In2GeSiO7 (Cm), Si_{In} (q = 0) defect, 33-atom host supercell, chemical potentials taken from the elemental phases | GGA-PBEsol | formation energy -0.8 eV